## alpha-quartz SiO2 (P3221), Hf on Si's site next to Hf on Si's site, charge +1, spin 1/2, about C1 symmetry, nucleus: Si with 4 O at 1.60 to 1.61 Å, 3.29 Å from the atom with the most spin
PBEsol on HSE06 geometries results
remark: the isotropic part lacks core polarization
Si-29 contact hyperfine constant: 2.40 MHz
anisotropic ²⁹Si hyperfine constant b (A∥ = a + 2b): -0.36 MHz